Task: estimate the HSE06 result for MnSn4 in Im-3m.
Answer: C44 26.89 GPa, maximum site-projected spin moment 4.072 μ_B, Poisson's ratio (Voigt–Reuss–Hill average) 0.271, longitudinal acoustic velocity (polycrystalline average) 3.582 km s⁻¹, aggregate shear-wave velocity VS 2.008 km s⁻¹ and ΘD (elastic) 223.6 K

Q: What does PET-OMAD-S (machine-learned potential) give for GaMg4Pt2Si in P-6m2, no. 187?
A: The C44 is 47.44 GPa, the Poisson's ratio (Voigt–Reuss–Hill average) is 0.265, the longitudinal acoustic velocity (polycrystalline average) is 4.821 km s⁻¹, the aggregate shear-wave velocity VS is 2.725 km s⁻¹ and the ΘD (elastic) is 350.0 K.